Formula & Symmetry & Method & Formation energy [eV per atom] \\
\hline
Ta$_2$AlC MAX phase & P6$_3$/mmc, #194 & r²SCAN & -0.59 \\
Li2ZnO2 & P-4m2 & r²SCAN & -1.77 \\
Li$_6$CaThN$_4$ & P2/m, #10 & r²SCAN & -0.80 \\
CaCoAlO$_4$ & P2$_1$/m, #11 & r²SCAN & -2.63 \\
ReFeP & Pnma & r²SCAN & -0.27 \\
PbMg(BO$_3$)$_2$ & R$\bar{3}$, #148 & r2SCAN+rVV10 & -2.30 \\
Mo2SbSe2 & P21/m & r²SCAN & -0.42 \\
Rb2Sn2O3 & R-3m & r²SCAN & -1.57 \\
RuPtP & Pnma, #62 & r²SCAN & -0.57 \\
KAlGe & P4/nmm, #129 & r²SCAN & -0.28 \\
Li$_2$Ca$_2$O$_3$ & Immm, #71 & r²SCAN & -2.38 \\
double perovskite Cs$_2$NaHoCl$_6$ & - & r2SCAN+rVV10 & -2.54 \\
Ca$_2$P$_2$Se$_6$ & P2$_1$/c, #14 & r²SCAN & -1.06 \\
CaBeO$_2$ & I$\bar{4}$2d, #122 & r2SCAN+rVV10 & -2.97 \\
RbPd$_2$ & Fd$\bar{3}$m, #227 & r2SCAN+rVV10 & 0.07 \\
Gd2Ru5B4 & Fmmm & r²SCAN & -0.51 \\
post-perovskite CaPtO$_3$ & - & r²SCAN & -1.79 \\
DyFeSi & P4/nmm & GGA-PBEsol & -0.70 \\
B2 VMn & - & r²SCAN & -0.22 \\
GdSeBr & Pmmn & r2SCAN+rVV10 & -2.13 \\
LiCaPtSn & F$\bar{4}$3m, #216 & r²SCAN & -0.76 \\
MAB phase Mo2AlB2 & Cmmm & r²SCAN & -0.48 \\
ThRhSi$_3$ & I4mm, #107 & r²SCAN & -0.83 \\
NaCu$_4$Sb$_2$ & R$\bar{3}$m, #166 & r²SCAN & -0.12 \\
La$_2$SbCl$_2$ & R$\bar{3}$m, #166 & vdW-DF3-opt2 & -1.92 \\
wolframite-type scandium orthoniobate & - & r²SCAN & -3.36 \\
BaThRu$_4$B$_4$ & F222, #22 & r²SCAN & -0.43 \\
Na$_2$Sn$_2$S$_3$ & C2/c, #15 & r2SCAN+rVV10 & -0.89 \\
Ca$_3$AsN & Im$\bar{3}$, #204 & GGA-PBEsol & -1.16 \\
CaRu & P4/mmm, #123 & r2SCAN+rVV10 & 0.55 \\
HoCuP2 & P4/nmm & r²SCAN & -0.99 \\
Dy5Pd2Tl & I4/mcm & r²SCAN & -0.64 \\